First-principles data

Task: estimate the r2SCAN+rVV10 result for Rb2TlCl3 (space group #71).
Answer: nearest neighbours (Tl–Cl) 3.21 Å and nearest neighbours (Rb–Cl) 3.24 Å

Task: estimate the DFT (r2SCAN) result for ScInSn (space group #14).
Answer: mean Bader basin volume (Sc) 13.1 Å³, mean Bader basin volume (In) 26.3 Å³ and mean Bader basin volume (Sn) 32.1 Å³